First-principles data

TlZnMoF₆ in Imma, #74; r²SCAN+U shifted to the HSE06 gap; onset of direct absorption at 10 per μm: 5.71 eV